DFT results

compound	case	functional	remark	result
vitreous Hf2Si2O5N2	reaction Hf-N + NH3 → Hf-NH2 + H-N of one molecule with one Hf-N bond, attack at the Hf of one HfO4N2 unit, 2.38 Å bond taken as typical, leaving N attached to 2 Si and 2 Hf at 94°, 96° and 141° to this bond	PBE0-D3(BJ) on r²SCAN+rVV10 geometries	the same calculation in r2SCAN+rVV10 missed its lab check on reaction energies; a learned potential made the glass; other bonds change too; the search is unsure in glasses with a metal	ΔE_rxn (vs. free molecule + empty glass, negative = favourable) 0.56 eV
CHNH2(ads) → CHNH(ads) + H(ads) on Al-terminated γ-TiAl(110)	-	rev-vdW-DF2	not checked against measurements	energy of reaction with all species adsorbed separately -0.67 eV
splitting of surface-bound SiH2N(C(CH3)(NCH3))(CH3) into surface-bound SiHN(C(CH3)(NCH3))(CH3) and one hydrogen adatom on the (0001) face of ruthenium	-	optB88-vdW//rev-vdW-DF2	not checked against measurements	energy of reaction with all species adsorbed separately -0.12 eV
OH-terminated amorphous HfO2 (6.7 OH nm⁻²)	reaction O-H* + HfCp(OMe)3 → O-Hf(C5H5)(OMe)2* + MeOH (HfCp(OMe)3 = (cyclopentadienyl)trimethoxohafnium), 1.19 nm² supercell	r²SCAN+rVV10	not checked against measurements; includes a surface proton's move; one patch of a glass that a learned potential made	reaction energy to the adsorbed products, relative to the separated reactants -2.01 eV; reaction energy from the separated reactants to the separated products -1.42 eV; by-product desorption energy 0.59 eV
dissociation of adsorbed AlH(CH3)2Cl into adsorbed Al(CH3)2Cl and H on the Al/Sc-terminated Al3Sc(111) surface	-	RPBE//rev-vdW-DF2	this method puts whole depositions too far uphill	energy of reaction with all species adsorbed separately -0.25 eV
the reaction Mo(NH)Cl* → MoNCl* + H* on Mo/N-terminated β-Mo2N(001)	-	RPBE//rev-vdW-DF2	this method puts whole depositions too far uphill	energy of reaction with all species adsorbed separately 0.03 eV
(110) surface of NiAl with 4.3 terrace Cl per nm²	etch step *NiCl + *Cl → NiCl2(g) (the Ni is an adatom, and takes Cl from the terrace), 0.92 nm² surface cell	RPBE//r²SCAN+rVV10	not checked against measurements; the product is barely a minimum	reaction energy with the adsorbed products as the final state 0.21 eV
surface reaction SiCl4(ads) → SiCl3(ads) + Cl(ads) on C49-TiSi2(021) with Si termination (lattice parameters a < c < b)	-	RPBE//rev-vdW-DF2	not checked against measurements	energy of reaction with all species adsorbed separately -0.62 eV